compound	symmetry	case	functional	remark	log10 of the equilibrium pairing constant (the pairs' concentration over the product of the lone atoms', all per host atom, in dilute solution at 100 °C)	log10 of the equilibrium pairing constant (the pairs' concentration over the product of the lone atoms', all per host atom, in dilute solution at 400 °C)
Cu	Fm-3m, No. 225	Zn_Cu-O_i pair, supercell with 108 lattice sites	PBEsol on rescaled r2SCAN geometries	not checked against measurements; only an order of magnitude, with no vibrational entropy	1.9	1.7
Al	Fm-3m, No. 225	Mo_Al-N_i pair, supercell with 108 lattice sites	PBEsol on rescaled r2SCAN geometries	not checked against measurements; takes r2SCAN's k-mesh correction, which is too large for this functional; the interaction reaches far, so further shells and periodic images may matter; may not be converged with the k-mesh; only an order of magnitude, with no vibrational entropy	3.1	2.2